r2SCAN with spin–orbit coupling run on Ba2SrAl2As4 (barium strontium aluminum arsenide) [C2/m], electrons as charge carriers (remark: The undoped crystal's own electrons and holes change the coefficient by 10 μV/K or more up to 10¹⁸ per cm³ at 600 K and up to 10¹⁹ at 900 K, and the second set's often at heavier doping and lower temperature too. Those values hang on the gap, and on giving electrons and holes the same relaxation time. r2SCAN usually makes a gap too narrow. HSE06 gives these bands a gap of 0.76 eV) finished: Seebeck coefficient S at T = 900 K and doping concentration 1e+18 cm⁻³ = -189 μV/K, Seebeck coefficient S at T = 900 K and doping concentration 1e+19 cm⁻³ = -314 μV/K, Seebeck coefficient S at T = 900 K and doping concentration 1e+20 cm⁻³ = -185 μV/K, Seebeck coefficient S at T = 900 K and doping concentration 1e+21 cm⁻³ = -54 μV/K
r2SCAN with spin–orbit coupling run on PrCuPb [P63/mmc], holes (remark: The undoped crystal's own electrons and holes change the coefficient by 10 μV/K or more up to 10²¹ per cm³ at 300 K, up to 10²¹ at 600 K and up to 10²¹ at 900 K, and the second set's often at heavier doping and lower temperature too. Those values, of which some even have their sign reversed, hang on the overlap, and on giving electrons and holes the same relaxation time. r2SCAN can close a real gap. In the DFT code and without spin-orbit coupling, HSE06 gives these bands no gap) finished: Seebeck coefficient S at T = 900 K and doping concentration 1e+18 cm⁻³ = -22 μV/K, Seebeck coefficient S at T = 900 K and doping concentration 1e+19 cm⁻³ = -22 μV/K, Seebeck coefficient S at T = 900 K and doping concentration 1e+20 cm⁻³ = -22 μV/K, Seebeck coefficient S at T = 900 K and doping concentration 1e+21 cm⁻³ = -14 μV/K
HSE06 with spin–orbit coupling run on AlAgGe2O6 [C2/c], p-type conduction finished: Seebeck coefficient S at T = 900 K and doping concentration 1e+18 cm⁻³ = 759 μV/K, Seebeck coefficient S at T = 900 K and doping concentration 1e+19 cm⁻³ = 561 μV/K, Seebeck coefficient S at T = 900 K and doping concentration 1e+20 cm⁻³ = 362 μV/K, Seebeck coefficient S at T = 900 K and doping concentration 1e+21 cm⁻³ = 164 μV/K
r2SCAN with spin–orbit coupling run on LuScO3 (lutetium scandium oxide) [P63/mmc], electrons as charge carriers finished: Seebeck coefficient S at T = 900 K and doping concentration 1e+18 cm⁻³ = -726 μV/K, Seebeck coefficient S at T = 900 K and doping concentration 1e+19 cm⁻³ = -528 μV/K, Seebeck coefficient S at T = 900 K and doping concentration 1e+20 cm⁻³ = -329 μV/K, Seebeck coefficient S at T = 900 K and doping concentration 1e+21 cm⁻³ = -134 μV/K
HSE06 with spin–orbit coupling run on CsCl-type CsAu [Pm-3m], electrons finished: Seebeck coefficient S at T = 900 K and doping concentration 1e+18 cm⁻³ = -571 μV/K, Seebeck coefficient S at T = 900 K and doping concentration 1e+19 cm⁻³ = -375 μV/K, Seebeck coefficient S at T = 900 K and doping concentration 1e+20 cm⁻³ = -189 μV/K, Seebeck coefficient S at T = 900 K and doping concentration 1e+21 cm⁻³ = -67 μV/K
r2SCAN with spin–orbit coupling run on Al6Ca4O12Te [I-43m], p-type conduction (remark: The holes are so heavy that they may hop rather than move in bands, which the calculation assumes) finished: Seebeck coefficient S at T = 900 K and doping concentration 1e+18 cm⁻³ = 791 μV/K, Seebeck coefficient S at T = 900 K and doping concentration 1e+19 cm⁻³ = 592 μV/K, Seebeck coefficient S at T = 900 K and doping concentration 1e+20 cm⁻³ = 393 μV/K, Seebeck coefficient S at T = 900 K and doping concentration 1e+21 cm⁻³ = 187 μV/K
HSE06 with spin–orbit coupling run on Cu2GaAlSe4 [I-4], holes finished: Seebeck coefficient S at T = 900 K and doping concentration 1e+18 cm⁻³ = 707 μV/K, Seebeck coefficient S at T = 900 K and doping concentration 1e+19 cm⁻³ = 509 μV/K, Seebeck coefficient S at T = 900 K and doping concentration 1e+20 cm⁻³ = 318 μV/K, Seebeck coefficient S at T = 900 K and doping concentration 1e+21 cm⁻³ = 156 μV/K
r2SCAN with spin–orbit coupling run on C5A3 (Al6Ca5O14), electrons as charge carriers finished: Seebeck coefficient S at T = 900 K and doping concentration 1e+18 cm⁻³ = -535 μV/K, Seebeck coefficient S at T = 900 K and doping concentration 1e+19 cm⁻³ = -338 μV/K, Seebeck coefficient S at T = 900 K and doping concentration 1e+20 cm⁻³ = -157 μV/K